Calculated properties

MnCo₅Al₆ [No. 65], (100)-oriented surface / DFT-r2SCAN (remark: on (100), N next to Co and Mn, H to Al, Co and Mn) / final-state energy for NH₃ dissociation onto adjacent sites (r2SCAN): -0.85 eV
LaAu [Cmcm], (010) surface / DFT-r2SCAN (remark: on (010), next to La) / final-state energy for NH₃ dissociation onto adjacent sites (r2SCAN): -1.80 eV